{"formula": "SnS2-supported SnSSe layer (S-Sn-Se upward) in AbC BaC registry", "case": "sites lettered from the bottom, anions in capitals, strained to a common lattice", "xc": "r²SCAN+rVV10", "remark": "not checked against measurements", "energy measured from that of the AbC AcB stacking sequence [meV per unit cell]": -3.09, "vertical distance between the nearest atomic planes of adjacent layers [Å]": 3.027, "potential step ΔV (upper minus lower vacuum) [mV]": 289.6, "interlayer shear mode (SM) frequency for rigid layers [1/cm]": 18.7, "LB mode frequency (rigid-layer approximation) [1/cm]": 30.6, "electron transfer from the bottom layer to the top layer [×10¹² cm⁻²]": 0.53}
{"formula": "bilayer of PtSSe (S-Pt-Se from the bottom) midway between AbC AcB and AbC BaC stacking", "case": "sites lettered from the bottom, anions in capitals", "xc": "optB86b-vdW", "remark": "not checked against measurements; sensitive to the choice of valence shells", "energy measured from that of the AbC AcB stacking sequence [meV per unit cell]": 21.79, "vertical distance between the nearest atomic planes of adjacent layers [Å]": 2.950}
{"formula": "PtSSe/PtSe2 stack with the upper layer slid 7/12 of the long diagonal away from AbC CbA stacking, PtSSe uppermost in Se-Pt-S order from the bottom", "case": "sites lettered from the bottom, anions in capitals, strained to a common lattice, AbC AcB is at 1/3", "xc": "r²SCAN+rVV10", "remark": "not checked against measurements", "energy measured from that of the AbC AcB stacking sequence [meV per unit cell]": 12.12, "vertical distance between the nearest atomic planes of adjacent layers [Å]": 3.112, "potential step ΔV (upper minus lower vacuum) [mV]": -759.6}
{"formula": "PtSSe (S-Pt-Se from the bottom) on ZrS2 bilayer midway between AbC AcB and AbC BaC stacking", "case": "sites lettered from the bottom, anions in capitals, strained to a common lattice", "xc": "LDA", "remark": "not checked against measurements", "energy measured from that of the AbC AcB stacking sequence [meV per unit cell]": 22.03, "vertical distance between the nearest atomic planes of adjacent layers [Å]": 2.878, "potential step ΔV (upper minus lower vacuum) [mV]": 618.3}
{"formula": "van der Waals heterobilayer of ZnCl2 (CdI2 structure) on PtS2, antiparallel, in AbC BaC stacking", "case": "sites lettered from the bottom, anions in capitals, strained to a common lattice", "xc": "HSE06-D3(BJ) on r²SCAN+rVV10 geometries", "remark": "not checked against measurements; sensitive to the layer spacing, which this method didn't relax", "energy measured from that of the AbC AcB stacking sequence [meV per unit cell]": 2.15}
{"formula": "ZrSSe (Se-Zr-S from the bottom) on PtSe2 bilayer midway between AbC AcB and AbC BaC stacking", "case": "sites lettered from the bottom, anions in capitals, strained to a common lattice", "xc": "HSE06-D3(BJ) on r²SCAN+rVV10 geometries", "remark": "not checked against measurements; sensitive to the layer spacing, which this method didn't relax", "energy measured from that of the AbC AcB stacking sequence [meV per unit cell]": 17.12}